Calculated properties

r2SCAN meta-GGA predicts that WIrB4 (P-6m2, hexagonal) has an Im ε_inter at ħω = 3 eV of 15 and an Im ε_inter at ħω = 5 eV of 12.